1. atomic N adsorbed on diamond(111), with one H on each top C atom, coverage 1.14 per nm²: r2SCAN+rVV10 (remark: at best metastable, as a reacted form is lower in r2SCAN+rVV10) closest-contact distance between adsorbate N and surface H atoms not bonded to each other 2.62 Å